Calculated properties

| Compound | System | Theory | Remark | ¹⁷O quadrupolar coupling constant C_Q [MHz] |
|---|---|---|---|---|
| amorphous InGaZnO4 quenched at 270 K/ps | O atom (bonded to 1 In and 2 Ga; to 2 In and 2 Ga without the defect; 3.28 Å from the defect) at interstitial H (charge -1; as a hydroxyl; nearest metals Zn at 2.4 Å, Ga at 2.4 Å, Ga at 2.5 Å, In at 2.7 Å and Zn at 2.7 Å) | LAK on r²SCAN geometries | such values missed their lab check; a learned potential made the glass; the structure isn't a minimum in HSE06; it may ionize in a larger cell; metals trap two of the electrons, and in HSE06 such forms are almost never as stable as charge +1 | 3.30 |